DFT results

## unmodified cobalt (0001), ordered monolayer of the alkyne C6H10 (R-C≡CH → RCC* + ½ H2, R = butyl), 5.44 molecules per nm², 2 per cell
BEEF-vdW on rev-vdW-DF2 geometries results
remark: not checked against measurements; uncertain by about 0.2 μB
change in spin moment of the ferromagnetic slab upon adsorption: -1.1 μB per molecule